Computed values

## ordered W₀.₅Mo₀.₅Si₂ in C2/m
PET-MAD-S 1.6 (machine-learned potential) results
formation energy: -0.39 eV per atom

## AsSe in Fm3̄m
PBE results
formation energy: 0.12 eV per atom
experimental value: As4Se4 (monoclinic, P21/c): formation enthalpy -154 kJ/mol (298.15 K)